With vdW-DF-C09, we obtain for IKNiO6 (P312) (uniaxial strain ∥ [0001]: +1.2%) a V/N of 14.7 Å3/atom.
Calculations on Ag2CdSe4Si (I-42m) with WC yield a V/N of 25.0 Å3/atom.
With PET-OMat-S (machine-learned potential), we obtain for La2Zn5Sn3 (P-4m2) (remark: without LO-TO splitting) an ω_max(Γ) of 192 cm-1.
With PBEsol+SOC, we obtain for Al2Pd5U (I4/mmm) (biaxial ε∥ = +0.75%, (110) plane) a calculated bandgap energy of 0.00 eV.
As measured, AgAlSe2 (chalcopyrite, I-42d) has a refractive index of 2.47. With r²SCAN, we obtain for silver aluminium diselenide (AgAlSe2) (Amm2) a reflectance at 589 nm of 22.05 %, a 589 nm refractive index of 2.745, a k at 589 nm of 0.246, a 193 nm refractive index of 2.216 and a k at 193 nm of 1.918.
With PET-OMat-S (machine-learned potential), we obtain for Au2Mg3Ru (P4/mmm) a B0 of 91 GPa.
Calculations on Co4FeMn4Pt (P4mm) with HSE (remark: doubtful: the cell isn't fully relaxed) yield a V/N of 13.8 Å3/atom.
Calculations on C15H10Se2 (P-1) with r2SCAN+D3(BJ) yield a calculated bandgap energy of 1.13 eV.
Calculations on HfO8Sn3 (C222) with DD-RSH-CAM yield a calculated direct band gap of 5.881 eV.
With r²SCAN, we obtain for lithium nitridoferrate(II) (Li4FeN2) (Immm) (remark: doubtful) an enthalpy of formation of -0.36 eV/atom.
With HSE06+D3, we obtain for butter of arsenic (AsCl3) (R-3) (pressure: 3 GPa) a wavenumber of the lowest-lying optical phonon at the Brillouin zone centre (negative if imaginary) of 63.76 cm-1.
Calculations on PbSn3Te4 (Pm-3m) with TM yield an enthalpy of formation of -0.32 eV/atom.